First-principles data

## MgInVCl₆ (P312, no. 149), neutral interstitial vanadium, 27-atom cell
LDA results
mean density of states in a window of roughly ±0.4 eV centred on EF: 0.400 states/eV per atom
spin polarization ratio near the Fermi energy: 100 %
net μ_spin per cell: 11 Bohr magnetons
highest spin magnetic moment among all atomic sites: 2.592 Bohr magnetons

## BaAgZn₂ (R3m, no. 160), (112̄0) facet, 4.5 Å film
LDA results
mean density of states in a window of roughly ±0.2 eV centred on EF: 0.930 states/eV per atom

## Pd₂CuAl (I4/mmm, no. 139)
rev-vdW-DF2 results
remark: doubtful: it includes the strain energy of another functional's geometry
E_f: -0.63 eV per atom

## UO₃ (P2₁2₁2₁, no. 19), H dopant on an O site (H_O) (site 1 of 3), 1 in 24
GGA-PBEsol results
cell parameter a: 5.192 Å
lattice constant b: 5.469 Å
c-axis lattice parameter: 7.371 Å
average nearest-neighbor distance at the doped site: 2.083 Å
relative change in volume per atom: -0.816 %

## In2TeSe (Cm), sheet, 2 layers
HSE06+D3 results
calculated electronic band gap: 1.72 eV

## Zr₄AuIn₃ (P4/mmm, no. 123)
r2SCAN+SOC results
mean density of states in a window of roughly ±0.4 eV centred on EF: 0.624 states/eV per atom

## IrGaO4 (I41md)
r²SCAN results
V/N: 10.3 Å³/atom

## In₃SbTe₆ (Pm, no. 6)
rev-vdW-DF2 results
E_f: -0.22 eV per atom

## Rb₂TeBr₂Cl₂I₂ (C2/m, no. 12)
HSE results
V/N: 39.3 Å³/atom

## RhPtNiAl₃ (P4mm, no. 99), Fe dopant on an Al site (Fe_Al) (14-fold site), 8.33% Fe
GGA-PBEsol results
mean density of states in a window of roughly ±0.4 eV centred on EF: 0.476 states/eV per atom
spin polarization ratio near the Fermi energy: -15.35 %
net μ_spin per cell: 3.173 Bohr magnetons
highest spin magnetic moment among all atomic sites: 2.868 Bohr magnetons

## InAlPSb (Pmc21), neutral In vacancy, 32-atom cell
AM05 results
calculated electronic gap between occupied and empty levels: 0.000 eV

## Ta₄V₂Si₅ (C2/c, no. 15), Sb dopant on a Si site (Sb_Si) (next to 3 Si, 5 Ta and 2 V), 1 in 20
HSE12s results
mean density of states in a window of roughly ±0.4 eV centred on EF: 0.426 states/eV per atom

## LaPd₂GaGe (P4/nmm, no. 129), (100) facet, 8.6 Å film
r²SCAN results
WF: 3.92 eV

## Ir₂Rh (I4/mmm, no. 139), (100) facet, 4.0 Å film
GGA-PBEsol results
remark: doubtful
mean density of states in a window of roughly ±0.2 eV centred on EF: 1.892 states/eV per atom

## Ca₃MgN (Pm3̄m, no. 221), P dopant on a N site (P_N), 1 in 7
r²SCAN results
mean density of states in a window of roughly ±0.4 eV centred on EF: 0.624 states/eV per atom

## ZrTaSnSe₆ (Cm, no. 8)
rVV10 results
E_f: -0.76 eV per atom